DFT results

PBEsol gives rhombohedral divanadium trioxide (+3% shear, axes [0001] and [1$\bar{1}$00]) a magnetic moment of 0.44 μB per atom.